Calculated properties

complex of MoH3(O)Cl with AlH2Cl formed when MoH2(O)Cl2 and AlH3 exchange ligands in the gas phase, 2S+1 = 1; ωB97X-V; bond length d_Mo–Al of the additional bond between the two reacting species: 3.00 Å; Mo-Al Mayer bond order (extra bond between the reactants): 0.25; bond length d_Mo–H of the additional bond between the two reacting species: 1.83 Å; Mo-H Mayer bond order (extra bond between the reactants): 0.54; bond length d_Cl–Al of the additional bond between the two reacting species: 2.23 Å; Cl-Al Mayer bond order (extra bond between the reactants): 0.73